DFT (LDA) gives MnFeRhGe (F4̄3m, No. 216) (-2.4% biaxial strain in the (111) plane) a theoretical bandgap energy of 0.00 eV. PBE0 gives K4CdZnSn2 (Cm) a theoretical bandgap energy of 1.02 eV. DFT-HSE06 gives ReNb2WSe8 (P-6m2) a theoretical bandgap energy of 0.00 eV. DFT-HSE06 gives La₆AgAuO₁₂ (C2/m, No. 12) (-4.5% biaxial strain in the (001) plane) a theoretical bandgap energy of 2.71 eV. DFT-HSE06 gives Sc₆SnGeS₄ (C2/m, No. 12) a theoretical bandgap energy of 0.00 eV. DFT-HSE06 predicts that Zn₆SSe₂Te₃ (Aem2, No. 39) has a theoretical bandgap energy of 1.90 eV. DFT-HSE06 predicts that RbK₂Cu₃As₂ (R3̄m, No. 166) has a theoretical bandgap energy of 2.03 eV. DFT-HSE06 predicts that Ba₂VO₃ (C2/m, No. 12) (on the lattice of Sr2VO3) has a theoretical bandgap energy of 1.14 eV. DFT-HSE06 predicts that La₂PdCuSi₄ (Amm2, No. 38) has a theoretical bandgap energy of 0.00 eV. r2SCAN0 predicts that FrLiHgS₂ (I4̄m2, No. 119) (on the lattice of FrLiHgSe2) has a theoretical bandgap energy of 2.68 eV. HSE06+D3 gives C₁₀H₁₀O₄Te₂ (P1̄, No. 2) (at 1.5 GPa) a theoretical bandgap energy of 3.22 eV. TM gives TaMoAuAl₅ (Pmm2, No. 25) (-0.5% biaxial strain in the (100) plane) a theoretical bandgap energy of 0.00 eV.